Simulation summary

## Ti2Rh (I4/mmm, tetragonal), external pressure of 10 GPa
r²SCAN results
mean density of states in a window of roughly ±0.2 eV centred on E_F: 0.383 states/eV per atom
mean magnitude of the group velocity on the Fermi surface: 4.913 10⁵ m/s

## Al3NAs2 (P-3m1, trigonal)
WC results
mean density of states in a window of roughly ±0.2 eV centred on E_F: 0.257 states/eV per atom

## TiTa4Fe5 (P4/mmm)
r²SCAN results
mean density of states in a window of roughly ±0.2 eV centred on E_F: 0.588 states/eV per atom
spin polarisation near the Fermi level: 62.96 %
largest local magnetic moment (spin contribution): 1.506 μB

## rutile VO2 (P4_2/mnm, tetragonal), [110] axis strained uniaxially by -1.5%
revTPSS results
mean density of states in a window of roughly ±0.2 eV centred on E_F: 0.474 states/eV per atom
spin polarisation near the Fermi level: 99.84 %
largest local magnetic moment (spin contribution): 1.056 μB

## YZr2N3 (I4/mmm, tetragonal)
LAK results
mean density of states in a window of roughly ±0.2 eV centred on E_F: 0.267 states/eV per atom

## LaPtGaN (P4/nmm, tetragonal), [100] axis strained uniaxially by +2.4%
WC results
mean density of states in a window of roughly ±0.2 eV centred on E_F: 0.341 states/eV per atom

## Ta3TiC2Pb2 (P3m1, trigonal)
HSE results
mean density of states in a window of roughly ±0.2 eV centred on E_F: 0.334 states/eV per atom
G_H: 86.35 GPa
polycrystalline Young's modulus (Hill): 219.2 GPa
elastic stiffness constant C11: 285.4 GPa
elastic stiffness constant C12: 106.1 GPa
elastic stiffness constant C13: 97.35 GPa

## YTiH6 (Fm-3m)
LDA results
mean density of states in a window of roughly ±0.2 eV centred on E_F: 0.664 states/eV per atom
spin polarisation near the Fermi level: 78.72 %
largest local magnetic moment (spin contribution): 0.433 μB

## TaMo2B2 (P4/mbm, tetragonal)
LDA results
mean density of states in a window of roughly ±0.2 eV centred on E_F: 0.482 states/eV per atom

## SbSe (Imm2, orthorhombic), -1.5% (010) biaxial strain
rev-vdW-DF2 results
mean density of states in a window of roughly ±0.2 eV centred on E_F: 0.092 states/eV per atom
elastic strain energy: 5.353 meV atom⁻¹
mean in-plane normal stress in the tension-positive convention: -1.977 GPa

## InAg2Sb (P4/mmm, tetragonal)
rMGGAC results
mean density of states in a window of roughly ±0.2 eV centred on E_F: 0.435 states/eV per atom
mean magnitude of the group velocity on the Fermi surface: 8.852 10⁵ m/s

## Hg3SnSe2Te2 (P4mm, tetragonal)
LDA results
mean density of states in a window of roughly ±0.2 eV centred on E_F: 0.413 states/eV per atom

## BaAuZn2Si (I4mm)
r²SCAN results
mean density of states in a window of roughly ±0.2 eV centred on E_F: 0.346 states/eV per atom
G_H: 34.10 GPa
polycrystalline Young's modulus (Hill): 87.98 GPa
elastic stiffness constant C11: 120.0 GPa
elastic stiffness constant C12: 33.22 GPa
elastic stiffness constant C13: 55.74 GPa

## Pb4Ge3Sn (Cmm2, orthorhombic)
LDA results
mean density of states in a window of roughly ±0.2 eV centred on E_F: 0.260 states/eV per atom

## YReNi4 (F-43m, cubic), with the lattice vectors of YMnNi4
GGA-PBEsol results
mean density of states in a window of roughly ±0.2 eV centred on E_F: 1.255 states/eV per atom
spin polarisation near the Fermi level: -1.60 %
largest local magnetic moment (spin contribution): 1.373 μB

## MgY2 (I4/mmm, tetragonal)
mBEEF results
mean density of states in a window of roughly ±0.2 eV centred on E_F: 0.941 states/eV per atom
mean magnitude of the group velocity on the Fermi surface: 2.373 10⁵ m/s